First-principles data

crystal  space group  functional  remark  energy of mixing ΔE_mix (reference states: BaCu₂O₂ and PbCu₂O₂, both in space group I41/amd) [meV/atom]
BaPbCu₄O₄  I-4m2  MACE-MPA-0 (machine-learned potential)  doubtful: the cell and its end members may not have kept one structure  4.149